{"formula": "MgFeRhPd", "sg": "#216", "xc": "DFT-r2SCAN", "real permittivity ε′ at 633 nm": -0.11, "optical dielectric constant (imaginary part, 633 nm)": 21}
{"formula": "LaAu5In", "sg": "#129", "xc": "DFT-r2SCAN", "CIE 1976 lightness": 82, "a*": 1, "CIELAB b* (+ yellow, − blue)": 6, "CIELAB chroma C*": 6}
{"formula": "YPdSn2", "sg": "#129", "xc": "DFT-r2SCAN", "g(E_F) [per eV per atom]": 0.46}
{"formula": "ordered inverse spinel magnesium orthotitanate", "xc": "r2SCAN with spin–orbit coupling", "r2SCAN gap with SOC [eV]": 3.96}